{"formula": "WMoZrO₈", "sg": "Cc, No. 9", "xc": "r2SCAN", "onset of the high-absorption region (α ≥ 10/μm) [eV]": 3.827, "reflectance at 589 nm [%]": 16.46, "refractive index n (λ = 589 nm)": 2.365, "imaginary refractive index (589 nm)": 0.000, "refractive index n (λ = 193 nm)": 2.091}